Compound; Space group; Method; Calculated VBM–CBM gap [eV]
intermetallic TaCu₃Zn₂; #123; HSE06 hybrid DFT; 0.00